| compound | system | theory | remark | result |
|---|---|---|---|---|
| amorphous SiO2 surface with an OH density of 4.1 nm⁻² | reaction O-H* + Ir(acac)3 → O-Ir(acac)2* + Hacac (Ir(acac)3 = tris(acetylacetonato)iridium) at a full inhibitor layer of (dimethylamino)trimethylsilane (bound by SiMe3(NMe2) + H* → SiC3H9* + C2H7N; 2.8 per nm²), simulation cell cross-section 1.45 nm² | optB88-vdW//r2SCAN+rVV10 | not checked against measurements; from a constrained structure, not a true saddle; one patch of a glass that a learned potential made; the slab has a lower form | transition-state energy relative to the separated reactants 3.54 eV |
| pristine Ru(0001) | reaction [C2H3O2]* + Hf(NEtMe)4 → NEtMe* + [C2H3O2]Hf(NEtMe)3* (Hf(NEtMe)4 = tetrakis(ethylmethylamido)hafnium) at a full inhibitor layer of acetic acid (bound by AcOH → C2H3O2* + ½ H2; 7.6 per nm²), less one molecule per cell,, simulation cell cross-section 1.57 nm² | rev-vdW-DF2//r2SCAN+rVV10 | not checked against measurements; from a constrained structure, not a true saddle | transition-state energy relative to the separated reactants 2.68 eV; E_a from the adsorbed state 3.28 eV |
| pristine Mo(110) | reaction MoOCl4 → MoOCl3* + Cl* at a full inhibitor layer of butanal (bound by butanal → C4H7O* + ½ H2; 5.9 per nm²), simulation cell cross-section 1.54 nm² | r2SCAN+rVV10 | not checked against measurements; an unconfirmed saddle; the inhibitors move aside, over an unknown barrier | transition-state energy relative to the separated reactants -0.15 eV |
| pristine TiN(100) | reaction Mo(PhEt)2 → C16H19Mo* + H* (by C-H scission, on the surface's metal atoms; Mo(PhEt)2 = bis(ethylbenzene)molybdenum) at a full inhibitor layer of bis(dimethylamino)dimethylsilane (bound by SiMe2(NMe2)2 → SiC4H12N* + C2H6N*; 1.1 per nm²), less one molecule per cell,, simulation cell cross-section 1.78 nm² | optB88-vdW//r2SCAN+rVV10 | not checked against measurements; a structure isn't fully relaxed; from a constrained structure, not a true saddle | transition-state energy relative to the separated reactants 0.03 eV; shift of the transition-state energy by the inhibitor, inhibited less uninhibited surface, each at its best site 0.13 eV |
| NH2/NH-terminated amorphous Si3N4 (4.3 NH2/nm², 4.3 NH/nm²) | reaction [C6H4N3]* + Ru(tmm)(CO)3 → [C6H4N3]Ru(tmm)(CO)2* + CO (Ru(tmm)(CO)3 = tricarbonyl(trimethylenemethane)ruthenium) at a full inhibitor layer of benzotriazole (bound by benzotriazole + NH2* → C6H4N3* + NH3; 3.4 per nm²), simulation cell cross-section 1.16 nm² | r2SCAN+rVV10 | not checked against measurements; from a constrained structure, not a true saddle; its edge-sharing tetrahedra may be unusually reactive; one patch of a glass that a learned potential made; the slab has a lower form | transition-state energy relative to the separated reactants 3.41 eV; E_a from the adsorbed state 4.01 eV |
| P-doped amorphous SiO2 (PSG) with eight Si atoms for every P atom (simulation cell Si32P4O74) | reaction P=O + HF → P(F)-OH of one molecule with one P=O bond, at one 1.46 Å bond picked as typical, with the attacked P bonded to 4 O, and the double bond's O to 1 P | PBE0-D3(BJ) on r2SCAN+rVV10 geometries | barely checked against measurements; the glass is a bond-switching model; probably about 0.2 eV too low, to judge by coupled cluster on molecules | transition state energy E_TS (referenced to the free gas and pristine glass) 0.72 eV; activation barrier ΔE‡ referenced to the molecule's most stable precursor state at the bond 1.25 eV |
| hydroxylated m-ZrO2(-111), bridging OH coverage 4.5 nm⁻² | reaction O-H* + Ru(tmm)(CO)3 → O-Ru(CO)3(tmm·H)* (Ru(tmm)(CO)3 = tricarbonyl(trimethylenemethane)ruthenium) at a full inhibitor layer of bis(dimethylamino)dimethylsilane (bound by SiMe2(NMe2)2 + H* → SiC4H12N* + C2H7N; 2.3 per nm²), simulation cell cross-section 1.33 nm² | r2SCAN+rVV10 | not checked against measurements; from a constrained structure, not a true saddle; other bonds change too; the reference layer relaxed to a lower form | transition-state energy relative to the separated reactants 3.93 eV; E_a from the adsorbed state 4.32 eV; shift of the transition-state energy by the inhibitor, inhibited less uninhibited surface, each at its best site 3.71 eV |
| amorphous Al2O3 surface with an OH density of 7.2 nm⁻² | reaction O-H* + MoO2Cl2 → O-MoO2Cl* + HCl at a full inhibitor layer of bis(dimethylamino)dimethylsilane (bound by SiMe2(NMe2)2 + H* → SiC4H12N* + C2H7N; 1.8 per nm²), less one molecule per cell,, simulation cell cross-section 1.11 nm² | ωB97M-V//r2SCAN+rVV10 | not checked against measurements; one patch of a glass that a learned potential made; the slab has a lower form | transition-state energy relative to the separated reactants -0.59 eV; E_a from the adsorbed state 0.81 eV; energy of the adsorbed products relative to the separated reactants -1.24 eV; ΔE_rxn (separated reactants → separated products) -0.79 eV |
| amorphous HfO2 surface with an OH density of 6.7 nm⁻² | reaction [C2H3O2]* + Hf(OtBu)4 → OtBu* + [C2H3O2]Hf(OtBu)3* (Hf(OtBu)4 = tetrakis(tert-butoxo)hafnium) at a full inhibitor layer of acetic acid (bound by AcOH + OH* → C2H3O2* + H2O; 6.7 per nm²), simulation cell cross-section 1.19 nm² | optB88-vdW//r2SCAN+rVV10 | not checked against measurements; from a constrained structure, not a true saddle; one patch of a glass that a learned potential made; other bonds change too | transition-state energy relative to the separated reactants 0.50 eV |
| amorphous Ta2O5 surface with an OH density of 4.7 nm⁻² | reaction O-H* + HfCl4 → O-HfCl3* + HCl at a full inhibitor layer of trimethoxy(propyl)silane (bound by Si(nPr)(OMe)3 + H* → SiC5H13O2* + CH4O; 1.6 per nm²), simulation cell cross-section 1.27 nm² | ωB97M-V//r2SCAN+rVV10 | not checked against measurements; one patch of a glass that a learned potential made; the slab has a lower form | transition-state energy relative to the separated reactants -0.77 eV; E_a from the adsorbed state 0.72 eV; shift of the transition-state energy by the inhibitor, inhibited less uninhibited surface, each at its best site 0.60 eV; energy of the adsorbed products relative to the separated reactants -1.21 eV; ΔE_rxn (separated reactants → separated products) -0.89 eV |
| bare C54-TiSi2(001) | reaction [C4H7O]* + Ru(tmm)(CO)3 → [C4H7O]Ru(tmm)(CO)2* + CO (Ru(tmm)(CO)3 = tricarbonyl(trimethylenemethane)ruthenium) at a full inhibitor layer of butanal (bound by butanal → C4H7O* + H*; 3.8 per nm²), 1.57 nm² cell | rev-vdW-DF2//r2SCAN+rVV10 | not checked against measurements; from a constrained structure, not a true saddle; the constraint may raise the top; the slab has a lower form | transition-state energy relative to the separated reactants 1.79 eV; E_a from the adsorbed state 2.37 eV |
| pristine Cu(111) | reaction [C5H7O2]* + Hf(MeCp)2Me(OMe) → Me* + [C5H7O2]Hf(MeCp)2(OMe)* (Hf(MeCp)2Me(OMe) = methoxo(methyl)bis(methylcyclopentadienyl)hafnium) at a full inhibitor layer of acetylacetone (enol) (bound by Hacac → C5H7O2* + ½ H2; 2.7 per nm²), simulation cell cross-section 1.48 nm² | r2SCAN+rVV10 | not checked against measurements; from a constrained structure, not a true saddle; the true top may be higher | transition-state energy relative to the separated reactants 0.34 eV; E_a from the adsorbed state 1.02 eV |
| bare W(110) | reaction TaCl5 → TaCl4* + Cl* at a full inhibitor layer of aniline (bound by aniline → C6H6N* + ½ H2; 2.0 per nm²), less one molecule per cell,, 1.48 nm² cell | optB88-vdW//r2SCAN+rVV10 | not checked against measurements; the inhibitors move aside, over an unknown barrier | transition-state energy relative to the separated reactants -4.29 eV; E_a from the adsorbed state 0.04 eV; energy of the adsorbed products relative to the separated reactants -4.30 eV |